## amorphous In-Ga oxide (In:Ga = 1:5), Ga atom (with a share of the trapped electrons; neighbours O at 1.94, 1.98, 2.04 and 2.10 Å; nearest metal Ga at 2.55 Å; 1.72 Å from the defect) at an O vacancy (charge 0; the missing O was bonded to 3 Ga; nearest metals Ga at 1.4 Å, Ga at 1.7 Å, Ga at 2.8 Å, Ga at 3.1 Å and Ga at 3.3 Å)
HSE06 ΔSCF on r²SCAN geometries results
remark: not checked against measurements; a learned potential made the glass; includes a lasting rearrangement of the glass
Ga 2p XPS binding energy shift vs. the mean over Ga atoms in the defect-free film: -0.32 eV